Task: estimate the rev-vdW-DF2//r2SCAN+rVV10 result for the etch step (*Si)2(*SiH)Si(NH2) + HF(g) → (*Si)(*SiH)SiF(NH2) + *SiH (HF breaking the Si-Si back bond) on Si(100)-(2×1), with one NH2 and one H on each dimer, and every NH2 on the same side of the row (1.18 nm² cell) (remark: r2SCAN+rVV10 missed its lab check on barriers).
Answer: activation energy from the adsorbed state 1.67 eV, ΔETS vs. isolated reactants 0.89 eV and reverse activation energy 1.54 eV

Q: What does HISS give for V(N)-Hf(Al) in AlN (aluminum nitride) (total spin moment of 2 μB in the 0 charge state and 1 μB in the -1 charge state) (remark: this method missed its lab check)?
A: The (0/-) acceptor level above the valence band is 4.86 eV and the (0/-) acceptor level below the conduction band is 1.76 eV.

Task: estimate the r2SCAN result for nickel diffusion via vacancies in Al (aluminum) (Fm-3m, no. 225) (substitutional on the Al site, paired with V_Al).
Answer: magnetic moment of the nickel atom in the minimum-energy configuration 0 μB, ΔV_rel (ground state) -13.0 Å^3 and shortest Ni-Al distance in the lowest-energy state 2.70 Å

Task: estimate the CCSD(T)//ωB97X-D3(BJ) result for the homogeneous gas reaction in which SiF4 and BBr3 swap ligands to yield SiBrF3 and BBr2F (remark: not checked against measurements; its basis overbinds saddles with such heavy atoms, so the barrier is probably too low).
Answer: activation enthalpy at 298 K relative to the separated reactants on the singlet surface 126.0 kJ/mol

Q: What does rev-vdW-DF2 give for an ordered monolayer of the alcohol C4H10O (R-OH → RO* + H*, R = butyl, H* on a surface anion) on bare (100)-oriented MgO surface (coverage 4.55 molecules nm⁻², 2 per surface cell) (remark: not checked against measurements; protons moved, so the layer isn't quite the equation's product)?
A: The energy change per molecule on reaction of the gas with the uncoated surface (negative if energy is released) is -1.03 eV and the ΔE_rxn per unit area (vs uncoated surface + gas, negative if exothermic) is -4.7 eV/nm².

Q: What does r2SCAN give for Ta_Hf near the a-HfO2/a-SiO2 interface (0.1 Å deep in the a-HfO2 layer measured from interface 2, bonded to 7 O) (remark: one site in one model; shallow levels aren't counted; includes a wider rearrangement of the stack)?
A: The thermodynamically stable charge state with EF at the valence band maximum of amorphous HfO2 is 1 e and the stable charge state at the CBM of amorphous HfO2 is -3 e.

Task: estimate the r2SCAN result for Pt on C's site in Ta2C (P-3m1) (remark: not checked against measurements).
Answer: defect formation energy of dissolved Pt, carbon chemical potential from diamond, Pt from its bulk 6.61 eV

Q: What does LC-ωPBE-D3(BJ)/SMD//B3LYP-D4 give for the aqueous cleavage of the Si-O bond of Si(OH)3-OH by water (helped by H2PO4⁻) (3 extra explicit H2O, [etchant] = 1 M, associative pathway) (remark: this method missed its lab check)?
A: The G_rel of the reactant complex (RC) at 25 °C, with the infinitely separated reactants set to zero is 0.3 kJ/mol, the relative Gibbs energy of intermediate 1 (adduct, 25 °C, separated reactants = 0) is 56.7 kJ/mol, the free energy of the hydrogen-transfer transition state TS2 with respect to the isolated reactants at 25 °C is 56.8 kJ/mol, the relative free energy at 25 °C of the adduct formed as the second intermediate, with the sum of the isolated reactants set to zero is 48.3 kJ/mol, the ΔG‡ for Si-O bond cleavage via TS3 measured from the separated reactants at 25 °C is 57.9 kJ/mol and the ΔG of the product complex vs. separated reactants (25 °C) is 11.5 kJ/mol.

Task: estimate the r2SCAN (VASP) result for oxygen on a selenium site at an I2-type (0001) stacking fault in CdSe (cadmium selenide) (P63mc, no. 186) (net charge 0 e) (remark: not checked against measurements).
Answer: E_seg at the site nearest the fault plane, negative for binding 0.022 eV, segregation energy at the lowest-energy site near the fault (negative = bound) -0.002 eV and change in the fault energy per 1% of sites (of the Se sites, estimated for a dilute random solution) 0.2 mJ/m²

Task: estimate the r2SCAN with semicore states result for an O atom (bonded to 4 In at 2.06 to 2.32 Å) in amorphous In-Ga-Zn-O (In:Ga:Zn = 4:1:1) (defect-free, melt-quenched sample 5) (remark: such values missed their lab check; a learned potential made the glass; the sign means little, as η is near 1).
Answer: NQCC C_Q for ¹⁷O 2.07 MHz

Q: What does r2SCAN+rVV10 give for a single Os adatom on monolayer WSe2 (remark: this method missed its lab check on barriers; the adatom is metastable, as it's lower once it enters or rearranges the surface; assumes that the spin changes freely along the path)?
A: The lowest hopping diffusion barrier is 1.058 eV.

Q: What does r2SCAN give for a Ga atom (neighbours O at 1.84, 1.85 and 1.93 Å; H at 1.57 Å; nearest metal In at 2.98 Å; 1.57 Å from the defect) at an O vacancy holding one H (charge +1; as H on metal; the missing O was bonded to 1 In and 2 Ga; nearest metals Ga at 1.7 Å, Ga at 2.1 Å, In at 2.5 Å, Ga at 3.0 Å and Zn at 3.6 Å) in amorphous In-Ga-Zn oxide (In:Ga:Zn = 3:2:1) (remark: not checked against measurements; a learned potential made the glass; without the cell's charged background, about 0.2 eV higher per unit of positive charge; with the core hole its sign may differ)?
A: The initial-state Ga 1s core-level shift (CLS) from the mean Ga binding energy in the defect-free film is -0.10 eV and the initial-state Ga 1s core-level binding energy shift relative to the same atom in the defect-free structure is -0.15 eV.

Task: estimate the HISS result for extra O atom at an interstitial site near the amorphous HfO2/amorphous Al2O3 interface (1.5 Å from interface 1 on the amorphous Al2O3 side, bonded to 2 O when charged +2 and to 2 Al + 1 Hf when charged -2, EF at the valence-band top of amorphous HfO2, relative to molecular O2) (remark: one site in one model; not checked against measurements).
Answer: defect formation energy in charge state +2 -0.76 eV, defect formation energy in charge state +1 -0.24 eV and defect formation energy in charge state 0 0.26 eV

Q: What does RPBE//r2SCAN+rVV10 give for the etch reaction AlF3(s) + 2 H2O(g) → AlF(OH)2(g) + 2 HF(g) of bulk solid AlF3 (R-3c) (remark: only r2SCAN+rVV10 has a lab check's verdict)?
A: The overall energy of reaction per atom etched is 2.76 eV.

Q: What does r2SCAN+rVV10 give for wurtzite ZnO with Be on 8.33% of the cation sites ((0001) film at +2% biaxial strain, one quasi-random Zn44Be4O48 cell, uniform polarization reversal through the layered hexagonal structure)?
A: The average volume per cation in the transition-state structure is 21.55 Å^3, the axial ratio c/a at the transition state is 1.461 and the calculated bandgap (at the transition state) is 1.6 eV.

Q: What does PBEsol ΔSCF on r2SCAN+rVV10 geometries give for a surface Zn atom (bonded to 3 O; 1.5 Å below the adsorbate-free surface's top heavy atom) beside reacted AlMe3 (split into C2H6Al (on O) and CH3 (on Zn)) on hydroxylated wurtzite ZnO(0001) (5.6 bridging OH/nm²) (surface coverage 0.92 nm⁻²) (remark: its lab check passed, but had no case like this; the slab has an unscreened polarization field; the slab's own field lowers the top's lines by roughly 0.2 eV against the substrate's; its calibration, in a metal, may not carry over; other products may be lower)?
A: The BE(Zn 2p3/2) relative to E_vac of the surface prior to adsorption (single-line experimental calibration) is 1024.66 eV.

Task: estimate the HSE06 result for C dangling-bond defect with three C back-bonds near the SiO2/diamond(111) interface (0.9 Å into the diamond from interface 2) (remark: one site in one model; this method failed its lab check on Si and SiC).
Answer: effective electron correlation energy, U_eff, of the defect in charge state 0 3.19 eV

Q: What does a mean-field microkinetic model on RPBE//rev-vdW-DF2 (worse than guessing on published processes) give for thermal ALD of MoSi2 on Si-terminated hexagonal MoSi2(10-11) by sequential exposure to MoI4, SiH4 and H2 (doses: 10 Pa for 2 s then 100 Pa for 10 s then 100 Pa for 10 s, with 5 s purges) (remark: this model missed its lab check; growth from the precursor alone may be false; saturation is unsure, as dense layers rebuild the surface; no growth of MoSi2; that may be false, as this functional puts deposition too far uphill)?
A: The net Mo loading per cycle at T = 100 °C is 0.038 atoms/nm² and the net Si loading per cycle at T = 100 °C is 0.020 atoms/nm².

Task: estimate the HSE06 result for an O vacancy with added F near the interface of orthorhombic Hf0.5Zr0.5O2(100) on amorphous Al2O3 (0.0 Å into the amorphous Al2O3 from interface 1) (remark: one site in one model; a lower structure may be missing; not checked against measurements).
Answer: passivation energy E_pass (F2-molecule reference, negative = exothermic) at midgap Fermi level of orthorhombic Hf0.5Zr0.5O2 -4.36 eV and passivation reaction energy (negative if exothermic) from HF, releasing 1/2 H2 (Fermi level at mid-gap of orthorhombic Hf0.5Zr0.5O2) -1.45 eV

Task: estimate the r2SCAN+rVV10 result for the band of the bend of SiH bonded to two Ge and Si (2 modes per cell) at the reacting site after the step SiH2Cl2(g) → SiHCl2* + H* (at the two atoms of one dimer (bare Si and bare Si)) on clean Si0.5Ge0.5(001)(2×1) (lateral cell size 2.5 nm²) (remark: not checked against measurements; the product may have lower forms).
Answer: infrared intensity per cell for polarization perpendicular to the surface 0.8 km/mol

Task: estimate the r2SCAN result for the point defect Ag(Ge) in α-quartz germania (P3121, no. 152) (remark: the spin is unsure).
Answer: on-site magnetic moment of Ag in the +3 charge state, integrated over the PAW sphere 0.01 μB, on-site magnetic moment of Ag in the +2 charge state, integrated over the PAW sphere 0.43 μB, on-site magnetic moment of Ag in the 0 charge state, integrated over the PAW sphere 0.19 μB and on-site magnetic moment of Ag in the -2 charge state, integrated over the PAW sphere 0.45 μB

Task: estimate the r2SCAN+rVV10 result for the reaction P-O + CH3OH → P-OCH3 + H-O of one molecule with one P-O bond in BPSG with an atomic ratio B:P:Si = 3:2:14 (modeled as Si28B6P4O75) (at one P–O bond, 1.58 Å long, picked to give a low transition state, the attacked P bound to 4 O and the leaving O bound to 1 P and 1 Si at 137° to the bond, taken at the TS) (remark: the glass is a bond-switching model; other bonds change too; the highest of 2 saddles; the H passes by way of another atom; a higher saddle may lie on the way).
Answer: r(P_attacked–O_leaving) 2.26 Å, distance of the molecule's oxygen atom from the attacked phosphorus atom 1.59 Å, distance between the O of the molecule and the transferred H 3.25 Å and d(O_leaving–H_transferred) 1.74 Å

Q: What does PBE0-D3(BJ)/SMD//B3LYP-D4 with no outer waters give for the aqueous conversion of [MoO2(C2HO4)2(C2O4)]²⁻ (distorted octahedral, singlet, ligand bound by 4 carboxyl O, protonated at carboxyl O ×2) to [MoO(C2O4)3]²⁻ (pentagonal bipyramidal, singlet, ligand bound by 6 carboxyl O) (balanced by liquid water; ligand, in any protonation state: oxalate) (remark: not checked against measurements)?
A: The standard-state Gibbs free energy change (25 °C) is 14.0 kJ/mol.

Task: estimate the HSE06 at r2SCAN's lattice result for B(Ga)-B(Ga) in GaN (gallium(III) nitride) (charge +1, C1 symmetry, local vibrational mode: the 2nd highest of 13 found about its light atoms) (remark: further local modes may be missing).
Answer: mode frequency (harmonic) 948 cm^-1